{"compound": "Au₂PdMn", "space_group": "P4/mmm", "method": "r²SCAN", "Drude plasma frequency [eV]": 4.74, "vF,rms [×10⁵ m/s]": 8.12, "figure of merit ρ0λ [×10⁻¹⁶ Ω m²]": 19.3, "ωp,min [eV]": 3.30, "largest intraband plasma frequency [eV]": 5.31, "resistivity scaling figure of merit ρλ for the best axis [×10⁻¹⁶ Ω m²]": 15.6}
{"compound": "Sn₃NiMg", "space_group": "C2/m", "method": "r²SCAN", "Drude plasma frequency [eV]": 4.65, "vF,rms [×10⁵ m/s]": 7.15, "figure of merit ρ0λ [×10⁻¹⁶ Ω m²]": 17.5, "ωp,min [eV]": 3.07, "largest intraband plasma frequency [eV]": 5.98, "resistivity scaling figure of merit ρλ for the best axis [×10⁻¹⁶ Ω m²]": 11.4}
{"compound": "Cu₂Pt₃Fe₂", "space_group": "Cmmm", "method": "r²SCAN", "Drude plasma frequency [eV]": 5.21, "vF,rms [×10⁵ m/s]": 5.11, "figure of merit ρ0λ [×10⁻¹⁶ Ω m²]": 11.0, "ωp,min [eV]": 4.32, "largest intraband plasma frequency [eV]": 5.93, "resistivity scaling figure of merit ρλ for the best axis [×10⁻¹⁶ Ω m²]": 7.90}
{"compound": "Sr4CaPd2", "space_group": "Ima2", "method": "r²SCAN", "Drude plasma frequency [eV]": 1.97, "vF,rms [×10⁵ m/s]": 3.28, "figure of merit ρ0λ [×10⁻¹⁶ Ω m²]": 44.4, "ωp,min [eV]": 1.63, "largest intraband plasma frequency [eV]": 2.34, "resistivity scaling figure of merit ρλ for the best axis [×10⁻¹⁶ Ω m²]": 34.1}
{"compound": "Pd₄NiSc₅", "space_group": "P4/mmm", "method": "r²SCAN", "Drude plasma frequency [eV]": 6.13, "vF,rms [×10⁵ m/s]": 6.39, "figure of merit ρ0λ [×10⁻¹⁶ Ω m²]": 8.67, "ωp,min [eV]": 5.91, "largest intraband plasma frequency [eV]": 6.23, "resistivity scaling figure of merit ρλ for the best axis [×10⁻¹⁶ Ω m²]": 8.31}
{"compound": "GaCu₅", "space_group": "P-62m", "method": "r²SCAN", "Drude plasma frequency [eV]": 8.06, "vF,rms [×10⁵ m/s]": 10.6, "figure of merit ρ0λ [×10⁻¹⁶ Ω m²]": 8.26, "ωp,min [eV]": 7.58, "largest intraband plasma frequency [eV]": 8.94, "resistivity scaling figure of merit ρλ for the best axis [×10⁻¹⁶ Ω m²]": 6.87}
{"compound": "RhHf₂Ge₂", "space_group": "C2/m", "method": "r²SCAN", "Drude plasma frequency [eV]": 3.00, "vF,rms [×10⁵ m/s]": 4.14, "figure of merit ρ0λ [×10⁻¹⁶ Ω m²]": 23.8, "ωp,min [eV]": 2.61, "largest intraband plasma frequency [eV]": 3.55, "resistivity scaling figure of merit ρλ for the best axis [×10⁻¹⁶ Ω m²]": 17.8}
{"compound": "Ga₈Zn₂Ag", "space_group": "P-1", "method": "r²SCAN", "Drude plasma frequency [eV]": 7.25, "vF,rms [×10⁵ m/s]": 10.8, "figure of merit ρ0λ [×10⁻¹⁶ Ω m²]": 10.8, "ωp,min [eV]": 6.34, "largest intraband plasma frequency [eV]": 8.29, "resistivity scaling figure of merit ρλ for the best axis [×10⁻¹⁶ Ω m²]": 8.56}
{"compound": "GaMnCrTa", "space_group": "F-43m", "method": "r²SCAN", "Drude plasma frequency [eV]": 0.56, "vF,rms [×10⁵ m/s]": 2.91, "figure of merit ρ0λ [×10⁻¹⁶ Ω m²]": 507, "current spin polarization [%]": -68}
{"compound": "Ga₃Au₄CaSr₂", "space_group": "P-4m2", "method": "r²SCAN", "Drude plasma frequency [eV]": 4.24, "vF,rms [×10⁵ m/s]": 5.87, "figure of merit ρ0λ [×10⁻¹⁶ Ω m²]": 16.9, "ωp,min [eV]": 3.46, "largest intraband plasma frequency [eV]": 4.58, "resistivity scaling figure of merit ρλ for the best axis [×10⁻¹⁶ Ω m²]": 13.9}
{"compound": "Rh₁₂Ti₃Sc", "space_group": "P4/mmm", "method": "r²SCAN", "Drude plasma frequency [eV]": 5.25, "vF,rms [×10⁵ m/s]": 3.96, "figure of merit ρ0λ [×10⁻¹⁶ Ω m²]": 8.16, "ωp,min [eV]": 4.75, "largest intraband plasma frequency [eV]": 5.48, "resistivity scaling figure of merit ρλ for the best axis [×10⁻¹⁶ Ω m²]": 7.52}
{"compound": "GaIrY₂", "space_group": "P2₁/m", "method": "r²SCAN", "Drude plasma frequency [eV]": 3.18, "vF,rms [×10⁵ m/s]": 3.23, "figure of merit ρ0λ [×10⁻¹⁶ Ω m²]": 17.4, "ωp,min [eV]": 2.44, "largest intraband plasma frequency [eV]": 3.53, "resistivity scaling figure of merit ρλ for the best axis [×10⁻¹⁶ Ω m²]": 14.3}
{"compound": "MnNi2Ga2", "space_group": "P-3m1", "method": "r²SCAN", "Drude plasma frequency [eV]": 5.71, "vF,rms [×10⁵ m/s]": 6.57, "figure of merit ρ0λ [×10⁻¹⁶ Ω m²]": 10.2, "ωp,min [eV]": 5.54, "largest intraband plasma frequency [eV]": 6.03, "resistivity scaling figure of merit ρλ for the best axis [×10⁻¹⁶ Ω m²]": 9.39}
{"compound": "MoYN₂", "space_group": "Pnma", "method": "r²SCAN", "Drude plasma frequency [eV]": 1.93, "vF,rms [×10⁵ m/s]": 4.87, "figure of merit ρ0λ [×10⁻¹⁶ Ω m²]": 68.1, "ωp,min [eV]": 1.65, "largest intraband plasma frequency [eV]": 2.34, "resistivity scaling figure of merit ρλ for the best axis [×10⁻¹⁶ Ω m²]": 48.5}
{"compound": "Ga₂PtPdBa", "space_group": "I-4m2", "method": "r²SCAN", "Drude plasma frequency [eV]": 5.02, "vF,rms [×10⁵ m/s]": 6.94, "figure of merit ρ0λ [×10⁻¹⁶ Ω m²]": 14.4, "ωp,min [eV]": 4.38, "largest intraband plasma frequency [eV]": 5.32, "resistivity scaling figure of merit ρλ for the best axis [×10⁻¹⁶ Ω m²]": 12.9}
{"compound": "Mn₂CuSrSe₄", "space_group": "Cmcm", "method": "r²SCAN", "Drude plasma frequency [eV]": 1.64, "vF,rms [×10⁵ m/s]": 2.32, "figure of merit ρ0λ [×10⁻¹⁶ Ω m²]": 46.4, "ωp,min [eV]": 1.30, "largest intraband plasma frequency [eV]": 2.08, "resistivity scaling figure of merit ρλ for the best axis [×10⁻¹⁶ Ω m²]": 32.1}